formula & system & method & remark & result \\
\hline
Co(CO)* on Co/Si-terminated CoSi(100) precovered with 9.4 SiCl/nm² & 1.17 nm² cell & rev-vdW-DF2 & the layer rearranges into a higher form than its reference, and a lower one may exist & total net Bader charge summed over the adsorbate atoms -0.51 e; work function change upon adsorption, ΔΦ -0.21 eV; ω$_{max}$ of the adsorbate (harmonic) 1960 cm-1 \\
TiCl$_{4}$ on the bare (110) surface of rutile TiO$_{2}$ & coverage 0.87 per nm², intact & r2SCAN+rVV10 & at best metastable, as a reacted form is lower in r2SCAN+rVV10 & q$_{ads}$ (Bader, net) 0.04 e; VL shift upon adsorption -0.57 eV \\
CH$_{2}$CH* on Si-terminated TiSi$_{2}$(021) (C49 phase, cell with a < c < b) & - & rev-vdW-DF2 & - & total net Bader charge summed over the adsorbate atoms -0.87 e; work function shift on adsorption at 1 adsorbate per 1.36 nm² -0.26 eV; ω$_{max}$ of the adsorbate (harmonic) 3109 cm-1 \\
atomic Cl adsorbed on TiN(111), with a full layer of O in the places of the next N, and H on one O in three & coverage 1.08 per nm² & r2SCAN+rVV10 & an idealized termination; a bond of the surface opens & q$_{ads}$ (Bader, net) -0.61 e; adsorption-induced work function change 0.44 eV; magnitude of the net Hirshfeld spin moment on the adsorbate 0.00 μ_B \\
B2 adsorbate on Ru(0001) & - & rev-vdW-DF2 & - & total net Bader charge summed over the adsorbate atoms -0.15 e; work function shift on adsorption at 1 adsorbate per 1.02 nm² 0.09 eV; ω$_{max}$ of the adsorbate (harmonic) 882 cm-1 \\
adsorbed OH on Mo(110) with preadsorbed F at 10.7 atoms/nm² & 1.12 nm² cell & rev-vdW-DF2 & the layer has a lower arrangement that the search missed & total net Bader charge summed over the adsorbate atoms -0.55 e; work function change upon adsorption, ΔΦ -0.28 eV; ω$_{max}$ of the adsorbate (harmonic) 3580 cm-1 \\
Ti(cyclo[CCHCHCHCH])Cl3 adsorbed on Al-terminated Al3Ti(110) & - & rev-vdW-DF2 & - & total net Bader charge summed over the adsorbate atoms -2.24 e; work function shift on adsorption at 1 adsorbate per 1.4 nm² 0.25 eV; ω$_{max}$ of the adsorbate (harmonic) 3126 cm-1 \\
hexafluoroacetylacetone (enol) adsorbed on chlorinated monoclinic HfO2(-111), with 2.3 terminal Cl and 6.9 bridging Cl per nm² & coverage 0.76 per nm², intact & r2SCAN+rVV10 & - & q$_{ads}$ (Bader, net) -0.03 e; VL shift upon adsorption 0.01 eV \\